## Cs2PdH4 (space group P42/mnm), (100) surface, 6.1 Å film
HSE06 results
calculated direct gap Eg,dir: 4.019 eV